First-principles data

compound  symmetry  theory  result
PaMgNa<sub>2</sub>Se<sub>4</sub>  P2/m  r2SCAN+rVV10  protactinium 6d occupation number per atom 2.4; protactinium 5f occupation number per atom 1.8; VBM-referenced center of mass of the occupied Pa 5f partial DOS -1.05 eV; selenium 4p occupation number per atom 4.9; VBM-referenced center of mass of the occupied Se 4p partial DOS -3.07 eV
MnAg<sub>3</sub>Br<sub>2</sub>Cl<sub>6</sub>  P-1  r2SCAN+U+rVV10  chlorine 3p occupation number per atom 5.5; occupied Cl 3p band center relative to the Fermi level -2.87 eV
AuMnBr<sub>4</sub>  P-1  r2SCAN+U+rVV10  manganese 3d occupation number per atom 5.2; VBM-referenced center of mass of the occupied Mn 3d partial DOS -3.57 eV; gold 5d occupation number per atom 9.5; VBM-referenced center of mass of the occupied Au 5d partial DOS -3.21 eV; bromine 4p occupation number per atom 5.4; VBM-referenced center of mass of the occupied Br 4p partial DOS -2.46 eV
CuBiF<sub>6</sub>  Fm-3m  r2SCAN+U  bismuth 6s occupation number per atom 1.8; VBM-referenced center of mass of the occupied Bi 6s partial DOS -7.30 eV; bismuth 6p occupation number per atom 0.8; VBM-referenced center of mass of the occupied Bi 6p partial DOS -4.63 eV; copper 3d occupation number per atom 8.7; VBM-referenced center of mass of the occupied Cu 3d partial DOS -5.29 eV
Cu<sub>2</sub>USi<sub>2</sub>  I4/mmm  r²SCAN  silicon 3p occupation number per atom 3.0; occupied Si 3p band center relative to the Fermi level -3.64 eV
NbBa<sub>5</sub>N<sub>4</sub>F<sub>2</sub>  Amm2  r²SCAN  barium 5p occupation number per atom 5.9; VBM-referenced center of mass of the occupied Ba 5p partial DOS -14.18 eV; niobium 4d occupation number per atom 3.0; VBM-referenced center of mass of the occupied Nb 4d partial DOS -3.82 eV; nitrogen 2p occupation number per atom 4.4; VBM-referenced center of mass of the occupied N 2p partial DOS -2.92 eV
GaNiBa<sub>2</sub>  R3m  r2SCAN+rVV10  barium 5p occupation number per atom 6.0; occupied Ba 5p band center relative to the Fermi level -14.05 eV; nickel 3d occupation number per atom 9.0; occupied Ni 3d band center relative to the Fermi level -1.55 eV; gallium 4s occupation number per atom 1.6; occupied Ga 4s band center relative to the Fermi level -6.12 eV
Re<sub>2</sub>Eu<sub>5</sub>O<sub>12</sub>  C2/m  r²SCAN  oxygen 2p occupation number per atom 4.8; occupied O 2p band center relative to the Fermi level -4.23 eV
Pu<sub>2</sub>Tl<sub>3</sub>NaSe<sub>6</sub>  C2/m  r2SCAN+rVV10  selenium 4p occupation number per atom 4.4; VBM-referenced center of mass of the occupied Se 4p partial DOS -1.87 eV
Sr8CuGa2  C2/m  r²SCAN  copper 3d occupation number per atom 9.9; occupied Cu 3d band center relative to the Fermi level -2.45 eV; gallium 4s occupation number per atom 1.7; occupied Ga 4s band center relative to the Fermi level -5.52 eV; gallium 4p occupation number per atom 3.7; occupied Ga 4p band center relative to the Fermi level -0.85 eV
Ce2RuRh3P4  P-4m2, #115  r²SCAN  cerium 5d occupation number per atom 2.4; occupied Ce 5d band center relative to the Fermi level -3.11 eV; cerium 4f occupation number per atom 1.1; occupied Ce 4f band center relative to the Fermi level -0.66 eV; ruthenium 4d occupation number per atom 7.4; occupied Ru 4d band center relative to the Fermi level -2.84 eV
Na3Ce3SnS8  R-3m  r2SCAN+rVV10  cerium 4f occupation number per atom 1.2; occupied Ce 4f band center relative to the Fermi level -0.44 eV
CoBa<sub>2</sub>N<sub>2</sub>  I4/mmm  r²SCAN  barium 5p occupation number per atom 6.0; VBM-referenced center of mass of the occupied Ba 5p partial DOS -12.32 eV; cobalt 3d occupation number per atom 7.3; VBM-referenced center of mass of the occupied Co 3d partial DOS -2.78 eV; nitrogen 2p occupation number per atom 4.6; VBM-referenced center of mass of the occupied N 2p partial DOS -1.52 eV
VZrBa<sub>2</sub>S<sub>6</sub>  Fm-3m  r²SCAN  barium 5p occupation number per atom 6.0; occupied Ba 5p band center relative to the Fermi level -12.64 eV; zirconium 4d occupation number per atom 2.8; vanadium 3d occupation number per atom 3.6; occupied V 3d band center relative to the Fermi level -2.79 eV; sulfur 3p occupation number per atom 4.9
NbHgRb<sub>2</sub>Br<sub>6</sub>  R-3m  r2SCAN+rVV10  rubidium 4p occupation number per atom 6.0; VBM-referenced center of mass of the occupied Rb 4p partial DOS -11.30 eV; mercury 5d occupation number per atom 10; VBM-referenced center of mass of the occupied Hg 5d partial DOS -5.19 eV; niobium 4d occupation number per atom 3.7; bromine 4p occupation number per atom 5.4
UCe<sub>3</sub>K<sub>3</sub>S<sub>8</sub>  R-3m  r2SCAN+rVV10  potassium 3p occupation number per atom 6.0; VBM-referenced center of mass of the occupied K 3p partial DOS -14.42 eV; cerium 5d occupation number per atom 1.7; cerium 4f occupation number per atom 1.2; VBM-referenced center of mass of the occupied Ce 4f partial DOS -0.32 eV; uranium 6d occupation number per atom 2.3